First-principles data

SevenNet-0 (machine-learned potential) gives Sr3ScPt4 in #123 a formation energy of -0.8 eV/atom.

PET-OMat-S (machine-learned potential) gives TiCr5In2 in #115 a formation energy of 0.3 eV/atom.